N on C's site near the interface of nitrided SiO2 on the polar faces of 4H-SiC, 6.4 Å inside 4H-SiC at interface 1 with nitrided SiO₂ (Si face, (0001)) by HSE06 (remark: one site in one model; shallow levels aren't counted) -> stable charge state q for all Fermi levels in the 4H-SiC gap 1 e